First-principles data

Within transition-state theory on PBEsol, a Ru monomer at a triangular-microfacet B step of Ru(0001) with every third edge atom replaced by Sn (remark: the same calculation in r2SCAN+rVV10 missed its lab check on barriers; functionals disagree on its spin; the added element's arrangement is assumed) is found to have a k_edge per path for hopping along the step foot (T = 25 °C) of 1.7e-08 s⁻¹, a k_edge per path for hopping along the step foot (T = 100 °C) of 0.00018 s⁻¹, a k_edge per path for hopping along the step foot (T = 250 °C) of 7.1 s⁻¹ and a k_edge per path for hopping along the step foot (T = 400 °C) of 2500 s⁻¹.
an isolated Al adatom at the A-type step (square microfacet) of Zr(0001) was studied in transition-state theory on PBEsol (remark: the same calculation in r2SCAN+rVV10 missed its lab check on barriers), where its k_edge per path for hopping along the step foot (T = 25 °C) equals 250000 s⁻¹, its k_edge per path for hopping along the step foot (T = 100 °C) equals 7.2e+06 s⁻¹, its k_edge per path for hopping along the step foot (T = 250 °C) equals 3.3e+08 s⁻¹ and its k_edge per path for hopping along the step foot (T = 400 °C) equals 2.8e+09 s⁻¹.